DFT results

Q: What does optB88-vdW give for LaPtPdGa2 [Cmme]?
A: The D(E) averaged from about 0.4 eV below to about 0.4 eV above EF is 0.591 states/eV per atom.

Task: estimate the HSE12 result for V2WNi [P4/mmm] (remark: doubtful: the cells may be in different spin or electronic states, so their differences needn't come from the stated change).
Answer: D(E) averaged from about 0.4 eV below to about 0.4 eV above EF 0.671 states/eV per atom